Calculated properties

| Crystal | Case | Theory | Remark | Mixing energy relative to isostructural CaBiS2F and BaBiS2F sheets [meV/atom] |
|---|---|---|---|---|
| BaCa3Bi4S8F4 | two-dimensional structure | PET-OMat-S+D3(BJ) (machine-learned potential) | doubtful: the cell and its end members may not have kept one structure | 12.90 |